Relaxed structures from a DFT study of interstitial H at the Σ5 (210)[001] symmetric tilt grain boundary in diamond-cubic Si

They can include metastable forms and reference structures, such as a clean host or a free molecule. Learned potentials proposed many of the starting structures, and made any amorphous part.

A periodic cell (HSi144, net moment 1 μB), relaxed in r2SCAN:
145
Lattice="8.1664 6.0868 0 -8.1664 6.0868 0 0 0 29.2771" pbc="T T T"
Si -0.924 4.269 0.746
Si 4.519 4.276 0.737
Si 1.798 10.357 0.747
Si -7.705 6.153 1.093
Si -2.26 6.151 1.096
Si 3.183 6.155 1.095
Si 1.732 1.867 1.843
Si -0.99 7.955 1.847
Si 4.458 7.955 1.849
Si 0.362 3.631 2.567
Si -2.363 9.723 2.552
Si 3.084 9.717 2.568
Si -3.684 5.503 2.936
Si 1.757 5.506 2.933
Si 7.204 5.504 2.933
Si -5.044 7.306 3.623
Si 0.402 7.309 3.63
Si 5.849 7.308 3.633
Si -1.003 3.042 4.35
Si -3.737 9.137 4.319
Si 1.718 9.129 4.35
Si -2.359 4.906 4.816
Si 3.081 4.911 4.811
Si 0.361 10.993 4.812
Si -6.426 6.705 5.449
Si -0.983 6.707 5.452
Si 4.463 6.704 5.456
Si 0.388 2.429 6.133
Si -2.348 8.525 6.086
Si 3.108 8.515 6.134
Si 1.729 4.302 6.649
Si -1.005 10.377 6.635
Si -3.714 4.297 6.65
Si -5.084 6.101 7.289
Si 0.361 6.103 7.298
Si 5.807 6.097 7.297
Si -0.993 1.817 7.943
Si -3.723 7.928 7.89
Si 1.733 7.902 7.948
Si 0.362 9.758 8.445
Si -2.338 3.685 8.463
Si 3.1 3.693 8.463
Si -6.462 5.484 9.103
Si -0.997 5.507 9.135
Si 4.47 5.492 9.144
Si -2.362 7.33 9.695
Si 0.353 1.206 9.782
Si 3.093 7.29 9.784
Si 1.672 3.103 10.233
Si -3.721 3.072 10.251
Si -0.997 9.156 10.26
Si -5.104 4.862 10.913
Si 0.38 4.92 10.963
Si 5.849 4.886 10.976
Si -3.888 6.792 11.365
Si 1.784 6.681 11.669
Si 7.205 6.693 11.669
Si -2.365 2.481 12.046
Si 3.018 2.539 12.018
Si 0.375 8.533 12.041
Si -0.907 4.167 12.785
Si 4.471 4.228 12.77
H -3.099 6.375 12.752
Si 1.738 10.313 12.761
Si -7.702 6.024 13.513
Si 3.203 6.038 13.527
Si 1.857 1.774 13.88
Si -1.926 5.894 13.912
Si -0.843 7.928 13.92
Si 4.54 7.925 13.879
Si 0.059 3.153 14.646
Si -2.707 9.269 14.622
Si 2.761 9.341 14.637
Si -1.797 1.823 15.396
Si -4.48 7.862 15.393
Si 0.966 7.971 15.428
Si 2.256 6.047 15.743
Si 7.698 6.02 15.74
Si -3.124 6.014 15.911
Si -4.448 4.221 16.54
Si 0.995 4.231 16.495
Si -1.749 10.307 16.494
Si -3.08 2.447 17.228
Si 2.378 2.459 17.199
Si -0.358 8.568 17.241
Si -7.207 6.683 17.582
Si 3.677 6.672 17.595
Si -1.734 6.701 17.698
Si -5.856 4.883 18.303
Si -0.391 4.864 18.303
Si 5.032 4.869 18.286
Si -1.724 3.053 19.012
Si 3.716 3.051 19.007
Si 0.997 9.154 19.027
Si -0.367 1.189 19.468
Si -3.091 7.295 19.531
Si 2.35 7.281 19.474
Si -4.474 5.487 20.128
Si 0.978 5.48 20.126
Si 6.412 5.483 20.111
Si -3.121 3.67 20.792
Si 2.327 3.668 20.793
Si -0.402 9.764 20.805
Si 0.976 1.804 21.31
Si 3.696 7.893 21.312
Si -1.743 7.904 21.351
Si -5.824 6.091 21.965
Si -0.378 6.088 21.962
Si 5.066 6.089 21.953
Si -1.75 4.286 22.604
Si 3.698 4.286 22.605
Si 0.973 10.377 22.612
Si -0.404 2.419 23.12
Si -3.126 8.512 23.146
Si 2.317 8.507 23.122
Si -4.483 6.698 23.806
Si 0.962 6.696 23.803
Si 6.405 6.696 23.798
Si -3.103 4.898 24.439
Si 2.343 4.899 24.438
Si -0.381 10.989 24.444
Si 0.984 3.036 24.903
Si -1.736 9.127 24.919
Si 3.705 9.123 24.905
Si -5.869 7.303 25.625
Si -0.424 7.302 25.624
Si 5.02 7.302 25.62
Si -7.224 5.501 26.32
Si -1.781 5.499 26.318
Si 3.664 5.499 26.318
Si -0.382 3.627 26.685
Si -3.104 9.715 26.693
Si 2.34 9.714 26.686
Si -1.756 1.865 27.404
Si -4.477 7.952 27.407
Si 0.966 7.952 27.406
Si -3.205 6.149 28.158
Si 2.239 6.152 28.157
Si 7.685 6.152 28.156
Si -4.541 4.267 28.507
Si 0.903 4.269 28.505
Si -1.818 10.359 28.506
Si -2.732 2.887 29.265
Si 2.712 2.889 29.263
Si -0.01 8.975 29.265

A periodic cell (HSi144, net moment 1 μB), relaxed in r2SCAN:
145
Lattice="8.1664 6.0868 0 -8.1664 6.0868 0 0 0 29.2771" pbc="T T T"
Si -2.724 2.876 0
Si 2.721 2.879 0.002
Si -0.002 8.966 -0.001
Si -0.913 4.255 0.759
Si 4.53 4.262 0.754
Si 1.808 10.343 0.76
Si -7.69 6.142 1.106
Si -2.246 6.139 1.106
Si 3.197 6.143 1.105
Si 1.75 1.854 1.86
Si -0.972 7.94 1.856
Si 4.473 7.941 1.861
Si 0.379 3.617 2.578
Si -2.342 9.709 2.563
Si 3.101 9.705 2.578
Si -3.664 5.488 2.946
Si 1.782 5.489 2.942
Si 7.224 5.49 2.945
Si -5.017 7.294 3.636
Si 0.43 7.293 3.631
Si 5.87 7.293 3.642
Si -3.703 9.12 4.336
Si -0.98 3.025 4.361
Si 1.741 9.113 4.36
Si -2.335 4.89 4.822
Si 3.11 4.892 4.818
Si 0.388 10.979 4.82
Si -0.947 6.685 5.449
Si -6.397 6.687 5.459
Si 4.491 6.686 5.466
Si 0.416 2.411 6.14
Si -2.296 8.506 6.093
Si 3.136 8.497 6.141
Si -3.684 4.277 6.659
Si 1.764 4.278 6.653
Si -0.962 10.366 6.653
Si -5.049 6.084 7.297
Si 0.395 6.081 7.292
Si 5.838 6.081 7.308
Si -3.667 7.897 7.883
Si -0.958 1.797 7.952
Si 1.76 7.882 7.951
Si 3.16 3.658 8.444
Si -2.304 3.663 8.467
Si 0.415 9.751 8.464
Si -6.401 5.475 9.136
Si -0.945 5.476 9.132
Si 4.495 5.472 9.151
Si -2.323 7.298 9.706
Si 0.391 1.185 9.79
Si 3.111 7.269 9.79
Si -3.699 3.046 10.248
Si 1.779 3.036 10.224
Si -0.968 9.139 10.253
Si 0.476 4.856 10.924
Si -5.021 4.866 10.956
Si 5.872 4.86 10.98
Si -3.675 6.708 11.529
Si 1.79 6.674 11.676
Si 7.224 6.666 11.671
Si -2.348 2.446 12.036
Si 3.103 2.464 12.042
Si 0.4 8.562 12.046
Si -0.905 4.178 12.676
Si 4.483 4.216 12.778
Si 1.771 10.33 12.771
Si -2.107 6.075 13.14
Si -7.699 6.026 13.526
Si 3.207 6.027 13.53
Si 1.809 1.818 13.872
Si -0.894 7.914 13.861
Si 4.531 7.925 13.88
Si -0.003 3.221 14.627
H -2.725 5.653 14.639
Si -2.724 9.254 14.639
Si 2.721 9.308 14.651
Si -1.813 1.839 15.399
Si -4.554 7.915 15.417
Si 0.909 7.905 15.406
Si 7.677 6.027 15.747
Si 2.251 6.026 15.752
Si -3.341 6.075 16.138
Si 0.948 4.243 16.507
Si -1.764 10.303 16.5
Si -4.543 4.178 16.602
Si -3.1 2.446 17.242
Si 2.318 2.475 17.231
Si -0.384 8.551 17.236
Si -7.238 6.674 17.601
Si 3.66 6.666 17.607
Si -1.773 6.708 17.75
Si -0.428 4.866 18.322
Si 5.013 4.86 18.298
Si -5.924 4.856 18.354
Si -1.749 3.047 19.03
Si 3.686 3.052 19.024
Si 0.94 9.124 19.054
Si -0.392 1.183 19.488
Si 2.327 7.272 19.488
Si -3.125 7.298 19.573
Si -4.503 5.476 20.146
Si 0.953 5.476 20.141
Si 6.389 5.472 20.127
Si -3.144 3.664 20.811
Si 2.303 3.665 20.814
Si -0.442 9.745 20.834
Si 0.958 1.796 21.327
Si 3.676 7.884 21.326
Si -1.781 7.897 21.395
Si -5.843 6.081 21.986
Si -0.399 6.085 21.981
Si 5.046 6.081 21.97
Si -1.764 4.277 22.619
Si 3.68 4.28 22.625
Si 0.954 10.365 22.625
Si -0.418 2.411 23.137
Si 2.302 8.498 23.138
Si -3.152 8.507 23.185
Si -4.501 6.685 23.829
Si 0.948 6.687 23.819
Si 6.393 6.686 23.811
Si -3.113 4.89 24.456
Si 2.33 4.893 24.458
Si -0.392 10.979 24.46
Si 0.977 3.026 24.918
Si -1.746 9.12 24.942
Si 3.698 9.113 24.917
Si -5.879 7.294 25.647
Si -0.431 7.295 25.642
Si 5.014 7.293 25.636
Si -7.23 5.489 26.336
Si -1.784 5.488 26.332
Si 3.66 5.49 26.333
Si -0.383 3.618 26.701
Si -3.106 9.709 26.715
Si 2.339 9.704 26.7
Si -1.755 1.854 27.417
Si -4.476 7.941 27.423
Si 0.968 7.941 27.419
Si -3.202 6.139 28.172
Si 2.242 6.142 28.172
Si 7.687 6.143 28.173
Si -4.535 4.255 28.519
Si 0.91 4.256 28.518
Si -1.812 10.349 28.524

A periodic cell (HSi144, net moment 1 μB), relaxed in r2SCAN:
145
Lattice="8.1664 6.0868 0 -8.1664 6.0868 0 0 0 29.2771" pbc="T T T"
Si -2.729 2.877 -0.002
Si -0.918 4.256 0.757
Si 4.527 4.255 0.756
Si 1.802 10.342 0.76
Si -7.698 6.138 1.108
Si -2.255 6.138 1.107
Si 3.192 6.138 1.104
Si 1.744 1.852 1.86
Si -0.978 7.938 1.855
Si 4.466 7.938 1.86
Si 0.371 3.615 2.578
Si -2.35 9.7 2.576
Si 3.091 9.7 2.579
Si -3.675 5.484 2.949
Si 1.773 5.486 2.947
Si 7.215 5.485 2.951
Si -5.029 7.289 3.645
Si 0.415 7.29 3.638
Si 5.859 7.29 3.645
Si -0.99 3.022 4.362
Si -3.709 9.108 4.359
Si 1.73 9.107 4.364
Si -2.35 4.883 4.828
Si 3.102 4.884 4.824
Si 0.374 10.972 4.831
Si -6.41 6.681 5.47
Si -0.968 6.681 5.46
Si 4.479 6.681 5.471
Si 0.401 2.406 6.146
Si -2.321 8.492 6.144
Si 3.119 8.49 6.148
Si -3.701 4.269 6.666
Si 1.755 4.269 6.659
Si -0.975 10.358 6.67
Si -5.066 6.074 7.313
Si 0.383 6.071 7.291
Si 5.821 6.074 7.315
Si -0.976 1.791 7.957
Si -3.695 7.877 7.956
Si 1.74 7.874 7.957
Si -2.331 3.65 8.48
Si 3.123 3.657 8.479
Si 0.399 9.745 8.484
Si -0.957 5.459 9.124
Si -6.41 5.47 9.157
Si 4.476 5.469 9.158
Si 0.377 1.184 9.794
Si -2.324 7.254 9.774
Si 3.078 7.253 9.799
Si -3.735 3.031 10.26
Si 1.734 3.045 10.268
Si -0.993 9.128 10.269
Si -5.033 4.862 10.985
Si 0.383 4.855 10.97
Si 5.856 4.864 10.986
Si -3.633 6.646 11.649
Si 1.752 6.654 11.686
Si 7.212 6.67 11.668
Si 3.154 2.43 12.007
Si -2.403 2.407 12.052
Si 0.37 8.54 12.055
Si -1.056 4.172 12.723
Si 4.464 4.222 12.776
Si 1.731 10.316 12.775
Si -7.707 6.044 13.518
Si -2.246 6.01 13.526
Si 3.134 5.984 13.566
Si 1.901 1.762 13.822
H 1.464 4.586 13.764
Si -0.905 7.893 13.882
Si 4.475 7.878 13.876
Si 0.482 3.552 14.351
Si -2.704 9.299 14.633
Si 2.705 9.296 14.636
Si -1.939 1.815 15.422
Si -4.506 7.913 15.399
Si 0.91 7.914 15.414
Si -3.19 6.025 15.747
Si 7.694 6.113 15.73
Si 2.277 6.062 15.826
Si -4.498 4.247 16.5
Si 0.997 4.237 16.536
Si -1.751 10.37 16.484
Si 2.363 2.468 17.218
Si -0.387 8.59 17.214
Si -3.131 2.503 17.26
Si -7.229 6.71 17.596
Si -1.778 6.702 17.585
Si 3.666 6.718 17.649
Si -5.886 4.895 18.286
Si -0.431 4.891 18.286
Si 5.026 4.9 18.289
Si -1.744 3.081 19.02
Si 3.716 3.07 19.003
Si 0.969 9.16 19.01
Si -0.389 1.213 19.476
Si -3.103 7.289 19.472
Si 2.32 7.3 19.505
Si -4.496 5.498 20.109
Si 0.951 5.489 20.117
Si 6.401 5.498 20.118
Si -3.143 3.688 20.798
Si 2.315 3.681 20.785
Si -0.415 9.771 20.797
Si 0.964 1.818 21.312
Si -1.758 7.899 21.313
Si 3.68 7.907 21.329
Si -5.837 6.099 21.957
Si -0.393 6.093 21.961
Si 5.052 6.1 21.959
Si -1.765 4.294 22.609
Si 3.686 4.292 22.602
Si 0.963 10.381 22.607
Si -0.415 2.427 23.124
Si -3.136 8.511 23.124
Si 2.306 8.515 23.137
Si -4.492 6.7 23.801
Si 0.953 6.697 23.803
Si 6.398 6.7 23.802
Si -3.112 4.903 24.447
Si 2.336 4.901 24.441
Si -0.388 10.989 24.444
Si 0.978 3.037 24.908
Si -1.743 9.123 24.907
Si 3.701 9.125 24.917
Si -5.874 7.302 25.627
Si -0.429 7.301 25.628
Si 5.017 7.302 25.628
Si -7.228 5.497 26.324
Si -1.784 5.497 26.325
Si 3.662 5.495 26.321
Si -0.383 3.624 26.694
Si -3.105 9.71 26.692
Si 2.338 9.712 26.698
Si -1.755 1.858 27.413
Si -4.478 7.945 27.411
Si 0.967 7.944 27.411
Si -3.204 6.143 28.168
Si 2.242 6.143 28.165
Si 7.685 6.144 28.168
Si -4.539 4.26 28.519
Si 0.906 4.259 28.515
Si -1.816 10.346 28.514
Si 2.715 2.876 29.274
Si -0.007 8.963 29.272

A periodic cell (HSi144, net moment 0.2 μB), relaxed in r2SCAN:
145
Lattice="8.1664 6.0868 0 -8.1664 6.0868 0 0 0 29.2771" pbc="T T T"
Si -0.916 4.261 0.754
Si 4.528 4.26 0.753
Si 1.805 10.349 0.753
Si -7.697 6.145 1.103
Si -2.252 6.144 1.103
Si 3.192 6.144 1.102
Si 1.745 1.858 1.856
Si -0.978 7.945 1.855
Si 4.466 7.945 1.855
Si 0.372 3.622 2.575
Si -2.35 9.709 2.575
Si 3.093 9.71 2.572
Si -3.672 5.493 2.946
Si 1.772 5.494 2.946
Si 7.215 5.495 2.945
Si -5.028 7.298 3.641
Si 0.416 7.298 3.639
Si 5.86 7.299 3.64
Si -0.99 3.032 4.36
Si -3.712 9.119 4.359
Si 1.729 9.121 4.354
Si -2.347 4.895 4.827
Si 3.099 4.896 4.825
Si 0.375 10.984 4.825
Si -6.409 6.693 5.467
Si -0.966 6.694 5.463
Si 4.479 6.694 5.465
Si 0.403 2.418 6.143
Si -2.322 8.505 6.144
Si 3.121 8.507 6.134
Si -3.7 4.282 6.663
Si 1.75 4.285 6.662
Si -0.977 10.373 6.662
Si -5.066 6.087 7.311
Si 0.379 6.089 7.303
Si 5.823 6.09 7.308
Si 1.742 7.899 7.941
Si -0.971 1.804 7.956
Si -3.698 7.893 7.956
Si -2.322 3.667 8.474
Si 3.123 3.674 8.477
Si 0.397 9.762 8.475
Si -0.97 5.48 9.138
Si 4.476 5.49 9.149
Si -6.409 5.483 9.156
Si 0.382 1.2 9.796
Si -2.346 7.276 9.79
Si 3.098 7.294 9.77
Si -3.705 3.05 10.263
Si 1.736 3.065 10.266
Si -1.002 9.151 10.256
Si -5.025 4.867 10.978
Si 0.396 4.878 10.967
Si 5.862 4.892 10.973
Si 1.747 6.71 11.618
Si -3.669 6.669 11.668
Si 7.229 6.68 11.677
Si 3.112 2.456 12.038
Si 0.357 8.568 12.041
Si -2.382 2.424 12.071
Si -0.995 4.215 12.762
Si 4.479 4.231 12.752
Si 1.751 10.311 12.768
Si 2.925 5.811 13.527
Si -7.686 6.029 13.526
Si -2.257 6.025 13.52
H 1.783 4.73 13.641
Si 1.817 1.83 13.861
Si 4.492 7.836 13.891
Si -0.918 7.909 13.868
Si 0.026 3.238 14.618
Si -2.725 9.306 14.627
Si 2.719 9.272 14.628
Si -1.822 1.84 15.382
Si -4.534 7.925 15.392
Si 0.903 7.926 15.397
Si -3.204 6.036 15.738
Si 7.692 6.049 15.74
Si 2.262 6.083 15.857
Si -4.472 4.226 16.487
Si 0.977 4.244 16.515
Si -1.756 10.336 16.491
Si -3.083 2.484 17.222
Si 2.346 2.473 17.218
Si -0.391 8.565 17.217
Si -7.221 6.689 17.587
Si -1.784 6.686 17.586
Si 3.69 6.72 17.651
Si -5.868 4.879 18.274
Si -0.422 4.888 18.294
Si 5.026 4.885 18.292
Si -1.732 3.069 19.011
Si 3.706 3.065 19.004
Si 0.977 9.153 19.001
Si -0.38 1.199 19.47
Si -3.107 7.285 19.469
Si 2.334 7.3 19.502
Si -4.49 5.487 20.105
Si 0.959 5.492 20.118
Si 6.405 5.49 20.116
Si -3.133 3.679 20.791
Si 2.314 3.677 20.788
Si -0.41 9.764 20.791
Si 0.967 1.81 21.309
Si -1.757 7.896 21.308
Si 3.689 7.904 21.329
Si -5.832 6.091 21.951
Si -0.388 6.093 21.959
Si 5.057 6.094 21.957
Si -1.757 4.29 22.603
Si 3.688 4.289 22.602
Si 0.966 10.376 22.603
Si -0.411 2.422 23.121
Si -3.133 8.508 23.121
Si 2.311 8.513 23.135
Si -4.488 6.696 23.796
Si 0.956 6.697 23.802
Si 6.401 6.697 23.8
Si -3.107 4.9 24.441
Si 2.337 4.899 24.439
Si -0.385 10.987 24.44
Si 0.981 3.035 24.905
Si -1.741 9.122 24.905
Si 3.704 9.124 24.913
Si -5.87 7.301 25.622
Si -0.426 7.301 25.626
Si 5.019 7.301 25.625
Si -7.225 5.496 26.319
Si -1.781 5.497 26.32
Si 3.663 5.496 26.319
Si -0.381 3.624 26.69
Si -3.103 9.711 26.69
Si 2.341 9.712 26.694
Si -1.753 1.86 27.409
Si -4.476 7.946 27.407
Si 0.969 7.947 27.41
Si -3.201 6.146 28.163
Si 2.243 6.145 28.163
Si 7.687 6.146 28.163
Si -4.536 4.263 28.514
Si 0.908 4.261 28.511
Si -1.814 10.348 28.511
Si -2.727 2.881 29.271
Si 2.717 2.88 29.271
Si -0.005 8.968 29.271
